First-principles data

When CoCu2Au3In6 in P2/m, monoclinic is calculated with DFT-LDA (remark: doubtful: it includes the strain energy of another functional's geometry), the CoAuIn2–CuAuIn2 mixing energy (Cmmm endmembers as reference) is -23.11 meV atom⁻¹.